AM05 gives TiVO4 (I-4m2, #119) a DOS within ~0.4 eV of EF of 0.450 states/eV per atom, a spin polarization near EF of 82.43 % and a maximum atom-resolved spin moment of 0.903 Bohr magnetons.

LDA gives an In atom occupying a Si lattice site (3-fold site) in Si2CGe (Pmn2_1, #31) (25% In doping) (remark: doubtful) a DOS within ~0.4 eV of EF of 0.094 states/eV per atom.

vdW-DF-cx predicts that LaIrSi3 (I4mm, #107) has a DOS within ~0.4 eV of EF of 0.317 states/eV per atom.

LDA predicts that a neutral Ta vacancy in ZrTaC2 (P4/mmm) (32-atom cell) has a DOS within ~0.4 eV of EF of 0.246 states/eV per atom.

PW91 predicts that a Ge atom occupying a Ga lattice site in A15 Mo3Ga (1 out of 8) has a DOS within ~0.4 eV of EF of 0.459 states/eV per atom.

r²SCAN predicts that a Co atom occupying a Ni lattice site in MoNiP (P-62m, #189) (1 out of 9) has a DOS within ~0.4 eV of EF of 0.594 states/eV per atom.

PBE predicts that neutral H at an interstitial site in Ag2CuAl3 (P3m1, #156) (24-atom simulation cell) has a DOS within ~0.4 eV of EF of 0.292 states/eV per atom.

PBEsol predicts that ordered W0.5Mo0.5N (P6_3/mmc, #194) has a DOS within ~0.4 eV of EF of 0.372 states/eV per atom.

r²SCAN gives Li substituting for Ni in NiCu2Al3 (P2/m) (1 in 4) a DOS within ~0.4 eV of EF of 0.197 states/eV per atom.

PBE+D3(BJ) predicts that NbWMo2S8 (P1, #1) (remark: doubtful) has a DOS within ~0.4 eV of EF of 0.243 states/eV per atom.

PW91 gives a S atom occupying a B lattice site in AlB2-type YB2 (P6/mmm, #191) (1 out of 16) a DOS within ~0.4 eV of EF of 0.286 states/eV per atom.

r²SCAN gives TiIrSi2 (Pmc2_1, #26) a DOS within ~0.4 eV of EF of 0.513 states/eV per atom.

rev-vdW-DF2 gives a B atom occupying a C lattice site (next to 3 Mo and 3 Zr) in Zr3MoC4 (R-3m, #166) (25% B doping) a DOS within ~0.4 eV of EF of 0.265 states/eV per atom.

r²SCAN predicts that Fe3Pt3Pd2Ni4 (Pmm2) has a DOS within ~0.4 eV of EF of 0.689 states/eV per atom, a spin polarization near EF of -49.34 % and a maximum atom-resolved spin moment of 3.443 Bohr magnetons.

r2SCAN+rVV10 gives CrTaC2 (P-6, #174) a DOS within ~0.4 eV of EF of 0.414 states/eV per atom.

LDA gives ZrVP (Pnma, #62) a DOS within ~0.4 eV of EF of 0.502 states/eV per atom.